crystal; symmetry; theory; incompressibility [GPa]
YTlSeTe; P-6m2, No. 187; PET-OMAD-S (machine-learned potential); 38